First-principles data

At the HISS level, vanadium substituting for yttrium in bixbyite Y2O3 (on the Y site with 6 O neighbours at a mean 2.28 Å, net spin 0 μB at charge +2 and 1 μB at charge +1) shows a ΔQ in the one-dimensional configuration coordinate diagram (+2/+1) of 3.34 amu^½ Å and a largest atom displacement on changing charge state, +2/+1 of 0.24 Å.
According to HISS, the point defect Ru_Cd in zinc blende CdTe (net spin 3 μB at charge +1 and 4 μB at charge 0, in a metastable form at charge +1) (remark: a lower electronic state was found; one charge would lose its carrier to a band) has a ΔQ in the one-dimensional configuration coordinate diagram (+1/0) of 4.57 amu^½ Å and a largest atom displacement on changing charge state, +1/0 of 0.15 Å.